DFT results

| Compound | Case | Method | Remark | Lasting energy change (of the relaxed slab and whatever left it, at rest, over the untouched slab and the free projectile) [eV] |
|---|---|---|---|---|
| (100)-oriented silicon with 13.5 × 10¹⁴ fluorine atoms/cm² added to its bare p(2×2) asymmetric-dimer surface | one impact of a neutral 50 eV Ar atom, incident at 30° from the normal, on a line that passes 1.53 Å from F 1.0 Å above the top and 1.74 Å from F 0.9 Å above the top, slab at 0 K | RPBE on r2SCAN geometries | not checked against measurements; a longer run might end differently; one trajectory, not a mean | 5.03 |
| (101)-oriented α-cristobalite SiO₂ with surface fluorine at an areal density of 4.9 × 10¹⁴ cm⁻² | one impact of a neutral 50 eV Ar atom, impinging along the normal, aimed 0.1 Å from the highest Si, with the line 0.72 Å from an F atom 1.3 Å over the top and 0.10 Å from an Si atom 0.1 Å under the top, surface at 0 K | r2SCAN | not checked against measurements; one trajectory, not a mean | 4.36 |
| fluorinated monoclinic HfO2(-111), with 18.3 F per nm² | one impact of a neutral 50 eV Xe atom, incident along the normal, on a line that passes 1.14 Å from F 1.0 Å above the top and 1.30 Å from Hf 0.5 Å below the top, slab at 0 K | PBEsol on r2SCAN geometries | not checked against measurements; one trajectory, not a mean | 3.27 |